[SevenNet-l3i5 (machine-learned potential)] Nb₂PdSi₂ (100) surface (P4/mbm), 9.6 Å thin film: surface energy σ = 1.82 J/m^2
[HSE] V2NiCu (P4/mmm), (110) surface, 3.5 Å film (remark: doubtful: it includes the strain energy of another functional's geometry): surface energy σ = 2.38 J/m^2
[PBEsol+D3(BJ)] ordered Rb₀.₅Li₀.₅Br (001) surface (Immm), 7.7 Å thin film (remark: doubtful: it includes the strain energy of another functional's geometry): surface energy σ = 0.34 J/m^2
[HSE] BaZnIn4 (Cmcm), (110) surface, 13.5 Å film (remark: doubtful: it includes the strain energy of another functional's geometry): surface energy σ = 0.53 J/m^2
[HSE] La₂RhSn₄ (010) surface (Amm2), 11.5 Å thin film (remark: doubtful: it includes the strain energy of another functional's geometry): surface energy σ = 1.13 J/m^2
[DFT-LDA] Cu2SiS3 (Cmc21), (100) surface, 16.2 Å film (remark: doubtful: it includes the strain energy of another functional's geometry): surface energy σ = 0.36 J/m^2
[r²SCAN] SrAu₂AgZn₂ (112̄0) surface (P3̄m1), 8.9 Å thin film: surface energy σ = 0.90 J/m^2
[DFT-LDA] MgYAl (P-62m), (10-10) surface, 12.6 Å film (remark: doubtful: it includes the strain energy of another functional's geometry): surface energy σ = 1.50 J/m^2
[r²SCAN] ScTe₄ (100) surface (P4/mcc), 12.6 Å thin film: surface energy σ = 0.15 J/m^2
[r²SCAN] FrKCl₂ (112̄0) surface (R3̄m), 9.3 Å thin film: surface energy σ = 0.22 J/m^2
[mBEEF] Fe₃Ni (100) surface (Immm), 8.6 Å thin film (remark: doubtful: it includes the strain energy of another functional's geometry): surface energy σ = 2.24 J/m^2
[PET-OMAD-S (machine-learned potential)] AgCu₆ (110) surface (Immm), 10.5 Å thin film: surface energy σ = 1.47 J/m^2
[SG4] Sc₅GeTe₅ (100) surface (C2/m), 12.1 Å thin film (remark: doubtful: it includes the strain energy of another functional's geometry): surface energy σ = 1.03 J/m^2
[vdW-DF-C09] Mg₅Y (101̄0) surface (R32), 6.4 Å thin film (remark: doubtful: it includes the strain energy of another functional's geometry): surface energy σ = 0.91 J/m^2
[r²SCAN] MgScIrNi (110) surface (F4̄3m), 4.4 Å thin film: surface energy σ = 1.54 J/m^2
[HSE] Sr₈Ag (001) surface (I4/mmm), 8.8 Å thin film (remark: doubtful: it includes the strain energy of another functional's geometry): surface energy σ = 0.31 J/m^2
[DFT-LDA] Sc₂NiAg (110) surface (P4/mmm), 4.5 Å thin film (remark: doubtful: it includes the strain energy of another functional's geometry): surface energy σ = 1.33 J/m^2
[r²SCAN] Nb₃Al₂C (001) surface (P4₁32), 5.3 Å thin film: surface energy σ = 2.72 J/m^2
[HSE] Rh₂Sn (001) surface (Pnma), 8.0 Å thin film (remark: doubtful: it includes the strain energy of another functional's geometry): surface energy σ = 1.75 J/m^2
[HSE] ordered Mg₀.₅Hg₀.₅S (010) surface (Cm), 6.2 Å thin film: surface energy σ = 0.43 J/m^2
[vdW-DF2] TiTa₂C₂ (110) surface (C2/c), 17.7 Å thin film (remark: doubtful: it includes the strain energy of another functional's geometry): surface energy σ = 2.73 J/m^2
[GGA-PBEsol] CaPt₂GaSi (100) surface (P4/nmm), 4.1 Å thin film: surface energy σ = 1.17 J/m^2
[r²SCAN] Au₃Sn₂ (010) surface (Fdd2), 7.0 Å thin film: surface energy σ = 0.54 J/m^2
[r²SCAN] Ta₂WCu (110) surface (P4/mmm), 4.6 Å thin film: surface energy σ = 2.54 J/m^2